Simulation summary

We ran r²SCAN+rVV10 on rescaled rev-vdW-DF2 geometries on subsurface B_i beneath Ni/Si-terminated NiSi(010) (axis convention b < a < c, θ(B) = 1.7 nm⁻², preferred site 0–2.15 Å deep) (remark: the same calculation in rev-vdW-DF2 missed its lab check on pure metals; a host atom moved far off its site; metastable, as a structure with a displaced host atom lies over 1 eV lower) and found that its absorption energy (B taken from gaseous BH3 minus 3/2 H2, negative if exothermic) is 0.42 eV and its energy relative to B on the surface is 0.89 eV.
When wurtzite AlN with Be on 16.7% of the cation sites and Ti on 16.7% of the cation sites (stress-free, one quasi-random Al32Be8Ti8N48 cell, lowest unconstrained path found for polarization reversal in 48 formula units) is calculated with DFT-LDA (remark: not checked against measurements), the switching barrier is 63.2 meV per formula unit.
We ran DFT-LDA on rutile TiO2 with 2 Y for Ti and 1 O vacancy in 8 formula units (lowest arrangement found, (101) film clamped to the lattice of SnO2, space group P1) (remark: not checked against measurements; the film keeps a shear from its dopants' order) and found that its strain imposed on the film's plane through the basal lattice constant (positive if tensile) is 0.61 % and its strain imposed on the film's plane through lattice constant c (positive if tensile) is 2.96 %.
We ran DFT (r2SCAN) on V_O-V_Hf in monoclinic hafnium oxide (at the O site with 3 Hf neighbors (average distance 2.08 Å), spin moment 1 μB in the -1 charge state and 0 μB in the -2 charge state) (remark: one charge is never the lowest (negative U); such barriers missed their lab check, and real ones can be far lower) and found that its classical capture barrier from the configuration-coordinate curves (electron capture at charge -1) is 1.02 eV.
We ran r²SCAN ΔSCF on r²SCAN+rVV10 geometries on a surface Zn atom (bonded to 4 O; 1.3 Å below the adsorbate-free surface's top heavy atom; Zn-O 1.98 to 2.10 Å) beside the adsorbed product of the step OH* + AcOH → OAc* + H2O on hydroxylated wurtzite ZnO(0001), with 5.6 bridging OH per nm² (coverage 0.92 per nm²) (remark: the slab has an unscreened polarization field; the slab's own field lowers the top's lines by roughly 0.2 eV against the substrate's; the product may have lower forms) and found that its core-level Zn 2p3/2 binding-energy shift (relative to the substrate's own line) is 0.75 eV and its initial-state part of the Zn 2p3/2 shift (relative to the substrate's own line) is 0.53 eV.
When a gain peak (mostly the C-H stretch of CH bonded to two C and Ru) in the infrared difference spectrum (after less before, reacting groups only, field normal to the surface, 20 cm-1 line width) of the step RuCp2 → Ru(C5H5)* + C5H5* on clean Cu(111) (A_cell = 0.9 nm²) is calculated with r²SCAN+rVV10 (remark: not checked against measurements; the product may have lower forms), the infrared intensity gained (per cell, as that of one line of the same height) is 1.5 km/mol.
When free-standing graphene with a divacancy rebuilt as three pentagons and three heptagons (in a periodic sheet of 70 atoms) is calculated with r²SCAN+rVV10, the net spin moment is 0.00 μB, the radius of the widest straight channel through the sheet (to the nuclei) is 1.59 Å and the out-of-plane buckling is 0.00 Å.
When an O atom (bonded to 2 In and 1 Ga at 1.82 to 2.35 Å) in amorphous oxide of In and Ga in the atomic ratio 1:5 (defect-free quenched configuration #8) is calculated with LAK on r²SCAN geometries (remark: such values missed their lab check; a learned potential made the glass), the quadrupole coupling C_Q of ¹⁷O is 4.08 MHz.
We ran LAK on r²SCAN geometries on an O atom (bonded to 1 In, 1 Ga and 2 Zn at 1.87 to 2.32 Å) in amorphous multicomponent oxide with In, Ga and Zn cations in a mole ratio of 1:3:2 (defect-free quenched configuration #8) (remark: such values missed their lab check; a learned potential made the glass; the sign means little, as η is near 1) and found that its quadrupole coupling C_Q of ¹⁷O is -2.11 MHz.
When a Si atom (bonded to 3 C at 1.84 to 1.87 Å and 1 O at 1.85 Å; bonded to the added O; 3.3 Å into the 4H-SiC from the interface at the Si face (0001) of 4H-SiC) at a regular C-C bond with added O (charge +2; 0.9 Å into the 4H-SiC from the interface at the Si face (0001) of 4H-SiC) in a stack of 4H-SiC with SiO₂ films on its polar faces (model 4) is calculated with PBEsol ΔSCF on HSE06 geometries (remark: atoms' shifts narrowly missed their lab check; one small model of the interface; atoms move off their sites; the passivant doesn't stay bonded at the defect; a bond of the stack has broken; the named bond stays whole, and another breaks; the frozen core made Si's shifts 12% too large in test molecules), the core-level Si 2p binding-energy shift (relative to the same atom without the defect) is 1.78 eV, the initial-state part of the Si 2p shift (relative to the same atom without the defect) is 1.73 eV and the final-state (screening) part of the Si 2p shift (relative to the same atom without the defect) is 0.05 eV.
When the ligand-exchange pathway from Nb(CH₃)F₄ + Al(CH₃)₃ to Nb(CH₃)₂F₃ + Al(CH₃)₂F in the gas phase is calculated with CCSD(T)//ωB97X-D3(BJ) (remark: not checked against measurements), the reaction enthalpy at 298 K is -38.7 kJ/mol.
We ran DFT (r2SCAN) on S-doped Σ3 (112)[11̄0] symmetric tilt grain boundary in bcc W (most energetically favourable site, 1 impurity atom per 0.74 nm²) and found that its shortest S-W distance from the solute is 2.45 Å, its Bader charge of the S solute is -1.06 e and its Voronoi volume of the S solute is 15.7 Å³.
We ran LAK on r²SCAN geometries on a Zn atom (bonded to 4 O; 3.25 Å from the defect) at interstitial H (charge -1; as H on metal; nearest metals Zn at 1.6 Å, Zn at 1.8 Å, Zn at 2.2 Å, Zn at 3.3 Å and Zn at 3.3 Å) in amorphous oxide of In and Zn in the atomic ratio 1:5 (remark: such values missed their lab check; a learned potential made the glass; usually not the lowest form at this charge; includes a lasting rearrangement of the glass) and found that its quadrupole coupling C_Q of ⁶⁷Zn is -15.5 MHz.
We ran RPBE on P segregated to the coincidence interface between Ir(111) and N-terminated wurtzite AlN(0001̄) (1 solute per 0.77 nm², 4:3 surface unit cell match, twist angle 30°, AlN strain 1% and 1%) (remark: the same calculation in r2SCAN missed its lab check; an idealized interface, with no sites tried inside the AlN; the fracture surfaces are metastable; includes a transfer of charge that parted faces wouldn't have) and found that its Rice-Wang change in the work of separation per solute atom (negative if embrittling) (solute on the AlN fracture surface) is -1.77 eV.
We ran r²SCAN+rVV10 with HSE06 band edges on a Ptᵢ center in ordered GeSe₀.₂₅S₀.₇₅ (P1̄, triclinic) (chemically ordered alloy) (remark: a lower state may be missing; a further charge may be stable; a charge may not be stable) and found that its highest stable charge is 2 e and its lowest stable charge is 0.00 e.
We ran ωB97M-V/SMD//B3LYP-D4 on H₂O₂/HF oxidation of the Si-Si bond in SiH(OSiH₃)(SiH₃)-SiH₃, a cluster model of the native oxide on silicon, in water (extra explicit H2O: 3, etchant: 1 M and preassociated, oxidation: multistep) (remark: this method missed its lab check) and found that its Gibbs energy barrier at 25 °C (largest rise from the reactants or any minimum reached first) is 107.4 kJ/mol and its log10 of the Eyring rate per bond in s⁻¹ (25 °C, 1 mol/L of preassociated etchant) is -6.0.
We ran r²SCAN molecular dynamics on the recoil ejection of SiF(OH) from the surface of bare low-quartz SiO₂(0001), reconstructed with surface siloxane bridges, plus 3.5 added HF per nm² (19.79 eV center-of-mass recoil of SiF(OH) along the outward normal, with its Si atom 2.08 Å below the highest atom and 2 Si-O bonds to the substrate, cell area 1.44 nm², T = 0 K, one trajectory) and found that its gain in potential energy (at 184.09 fs) is 14.26 eV.
We ran PBE0-D3(BJ)/SMD//B3LYP-D4 on aqueous Si–Si hydrolysis of the silicon model cluster SiH(SiH₃)₂–SiH₃ (1 extra explicit H2O, pure water with no added etchant, direct, adduct-free) (remark: this method missed its lab check; the change with temperature is unreliable; a structure keeps a stray imaginary mode) and found that its log10 of the Eyring rate per bond in s⁻¹ (80 °C, in pure water) is -12.0 and its log10 of the Eyring rate per bond in s⁻¹ (160 °C, in pure water) is -8.6.
When Hf₀.₅Zr₀.₅O₂ in the tetragonal P42/nmc phase with 6.25% strontium and 6.25% tungsten substitution on the cation sublattice (zero external stress, random alloy modelled by one Hf₁₄Zr₁₄Sr₂W₂O₆₄ SQS) is calculated with r²SCAN+rVV10 (remark: the tetragonal cell is distorted, and is tetragonal only on average), the effective coordination number of Sr is 7.7, the mean bond length of Sr is 2.445 Å, the effective coordination number of Hf is 6.4, the mean bond length of Hf is 2.130 Å, the effective coordination number of Zr is 6.4 and the mean bond length of Zr is 2.141 Å.
When N(CH₃)₂ ligand loss, Al(N(CH₃)₂)2(C5H4Et)(ads) → Al(N(CH₃)₂)(C5H4Et)(ads) + N(CH₃)₂(ads), on the Al-terminated Ni₂Al₃(101̄1) surface is calculated with rev-vdW-DF2 (remark: this method missed its lab check; an adsorbate's ring lies on the surface, and has nearly left its metal; the barrier may be far too high, as the path may not begin at the reactant's lowest pose), the activation barrier from the adsorbed reactant is 0.85 eV.
When HfS₂ in space group P-3m1 doped to 6.2×10²⁰ cm⁻³ with V on the Hf sublattice (4.17% of sites) (layered bulk, neutral dopants in a periodic supercell, undoped r2SCAN+rVV10 lattice parameters, without SOC) is calculated with LAK on r²SCAN+rVV10 geometries (remark: not checked against measurements), the magnetic moment per dopant is 1 μB, the magnetic moment on V is 1.17 μB and the magnetic moment on V's neighbors is -0.14 μB.
We ran PW6B95-D3(BJ)//ωB97X-D3(BJ) on the product adduct in the gas-phase ligand-exchange reaction of ReCl₅ with SiH₂I₂ to give ReCl₄I and SiH₂ClI (in the S = 1 spin state) (remark: not checked against measurements; strong spin-orbit coupling is left out) and found that its enthalpy at 298 K relative to the separated reactants is -50.1 kJ/mol.
When an O atom (bonded to 1 In and 2 Ga; 2.96 Å from the defect) at an O vacancy holding one H (charge -1; as H on metal; the missing O was bonded to 3 In and 1 Ga; nearest metals Ga at 1.9 Å, In at 2.4 Å, In at 2.6 Å, In at 2.7 Å and In at 3.1 Å) in amorphous oxide of In and Ga in the atomic ratio 1:1 is calculated with DFT (r2SCAN) (remark: not checked against measurements; a learned potential made the glass; it may ionize in a larger cell; metals trap two of the electrons, and in HSE06 such forms are almost never as stable as charge +1; includes a lasting rearrangement of the glass; without the cell's charged background, about 0.2 eV higher per unit of positive charge; with the core hole its sign may differ), the initial-state O 1s binding-energy shift (relative to its element's mean in the defect-free film) is -0.33 eV and the initial-state O 1s binding-energy shift (relative to the same atom without the defect) is -0.07 eV.
We ran harmonic transition-state theory on r²SCAN+rVV10//rev-vdW-DF2 on the reaction SiH3CH3* → SiH2CH3* + H* on Si-terminated TaSi2(10-12) precovered with 9.2 Cl per nm² (1.53 nm² cell) (remark: the same calculation in rev-vdW-DF2 missed its lab check on clean surfaces' barriers; the surface itself rearranges; the layer has a lower arrangement that the search missed; the layer rearranges into a higher form than its reference, and a lower one may exist; may include a further rebuilding of the surface; the layer is metastable) and found that its log10 of the forward rate constant in s⁻¹ (200 °C) is -0.4, its log10 of the forward rate constant in s⁻¹ (300 °C) is 1.4 and its log10 of the forward rate constant in s⁻¹ (400 °C) is 2.7.
When an Bi atom occupying an Pd site in amorphous Pd₈₀Si₂₀ (site average) is calculated with DFT (r2SCAN) (remark: not checked against measurements; a learned potential made the glass; sites were chosen for an easy hop of the host's atom), the barrier to hop into a neighbouring Pd vacancy is 0.22 eV.
When Cr diffusing by the vacancy mechanism in niobium nitride (P6̄m2, hexagonal) (substitutional on the Nb site, paired with a Nb vacancy, chemical potentials limited by the elemental phases or spontaneous vacancy formation, competing compounds neglected) is calculated with optB86b-vdW on r²SCAN geometries (remark: the same calculation in r2SCAN missed its lab check; diffusion in real samples may be far faster), the activation energy of diffusion with equilibrium vacancies (Nb-rich) is 6.59 eV and the activation energy of diffusion with equilibrium vacancies (N-rich) is 3.92 eV.
We ran RPBE on r²SCAN geometries on a Ge_P center in molybdenum phosphide (P6̄m2, hexagonal) (remark: not checked against measurements) and found that its solution energy (against bulk Ge and bulk P) is 1.23 eV.
When Sc diffusing by the vacancy mechanism in ditantalum nitride (P3̄1m, trigonal) (substitutional on the Ta site, paired with a Ta vacancy, chemical potentials limited by the elemental phases or spontaneous vacancy formation, competing compounds neglected) is calculated with RPBE on r²SCAN geometries (remark: the same calculation in r2SCAN missed its lab check; diffusion in real samples may be far faster), the activation energy of diffusion with equilibrium vacancies (Ta-rich) is 5.79 eV and the activation energy of diffusion with equilibrium vacancies (N-rich) is 4.62 eV.
We ran rev-vdW-DF2 on the reaction Mo(CH2CHCH2)Cp(CO)2* + H* → Mo(CH2CHCH2)(CO)2* + CpH* on Mo(110) precovered with 11.4 H per nm² (lateral cell area: 1.75 nm²) (remark: this method missed its lab check on clean surfaces' barriers; the barrier may be too high, as the path starts above the reactants' lowest state; only an estimate, as no saddle converged; the clean surface's cell may differ in width; the clean surface's value is doubtful; it binds differently on the clean surface) and found that its energy of the transition state less that on the clean surface, both relative to the gas is 1.92 eV.
We ran DFT (r2SCAN) on an O atom (bonded to 2 In and 2 Ga; 3.32 Å from the defect) at interstitial H (charge -1; as H on metal; nearest metals In at 1.9 Å, In at 2.3 Å, Ga at 3.0 Å, Ga at 3.1 Å and In at 3.2 Å) in amorphous oxide of In and Ga in the atomic ratio 2:1 (remark: such values missed their lab check; a learned potential made the glass; usually not the lowest form at this charge) and found that its quadrupole coupling C_Q of ¹⁷O is -2.31 MHz and its field-gradient asymmetry η is 0.59.
We ran r²SCAN+rVV10 on the reaction Al-O + HBr → Al-Br + H-O of one molecule with one Al-O bond in amorphous-phase Al₃O₃N (at one 1.74 Å bond picked for a low transition state, with the attacked Al bonded to 2 O and 2 N, and the leaving O to 3 Al at angles of 90° and 124° to the bond, in the product) (remark: a learned potential made the glass; other bonds change too; the molecule falls apart with no barrier; the attacked bond doesn't fully break) and found that its distance from the attacked Al to the leaving O is 1.85 Å, its distance from the attacked Al to the molecule's Br is 2.93 Å, its distance from the molecule's Br to the transferred H is 2.79 Å and its distance from the leaving O to the transferred H is 0.98 Å.
When WF₆* → WF₅* + F* on Cl-precovered, Si-terminated tetragonal WSi₂(112) (6.4 Cl/nm²) (lateral cell area: 1.24 nm²) is calculated with rev-vdW-DF2 (remark: the layer has a lower arrangement that the search missed; the surface itself rearranges; may include a further rebuilding of the surface), the W-F distance in the transition state (breaking bond) is 2.86 Å, the magnitude of the transition state's imaginary frequency (rigid slab) is 19 cm-1, the net Bader charge on the adsorbate in the transition state is -0.68 e and the zero-point correction to the forward barrier is -0.01 eV.